DFT results

intermetallic MgZr2Mo (space group P4/mmm); HSE06 (remark: doubtful: it includes the strain energy of another functional's geometry); formation energy -0.01 eV per atom
Ti5Si (titanium silicide) (space group R32); r²SCAN; lattice constant a 5.036 Å; lattice constant c 13.27 Å; density 4.572 g/cm³; mean distance to the nearest neighbour 2.730 Å; shortest distance from Si to its first shell of neighbours 2.698 Å; longest distance from Si to its first shell of neighbours 2.915 Å